Calculated properties

formula	space group	theory	result
SiGe	Cm	optB88-vdW	shear modulus (Hill average) 55.34 GPa; Young's modulus (Hill average) 131.8 GPa; Poisson's ratio (Hill average) 0.191; Vickers hardness (empirical estimate) 8.356 GPa; longitudinal speed of sound in a polycrystal 6.193 km/s
double perovskite Ba₂NiWO₆	-	MACE-MPA-0 (machine-learned potential)	shear modulus (Hill average) 66.62 GPa; Young's modulus (Hill average) 169.7 GPa; elastic constant C11 190.2 GPa; elastic constant C12 92.65 GPa; elastic constant C44 82.08 GPa; Poisson's ratio (Hill average) 0.274
tetragonal BaPbNb₂O₆	P4/mmm	SevenNet-0 (machine-learned potential)	shear modulus (Hill average) 64.91 GPa; Young's modulus (Hill average) 171.8 GPa; elastic constant C11 245.9 GPa; elastic constant C12 141.4 GPa; elastic constant C13 98.27 GPa; elastic constant C33 288.5 GPa
rhombohedral Sc₃Ga₃WO₁₂	R3	PET-MAD-S 1.6+D3(BJ) (machine-learned potential)	shear modulus (Hill average) 74.85 GPa; Young's modulus (Hill average) 195.0 GPa; elastic constant C11 235.4 GPa; elastic constant C12 97.16 GPa; elastic constant C13 127.5 GPa; elastic constant C33 340.2 GPa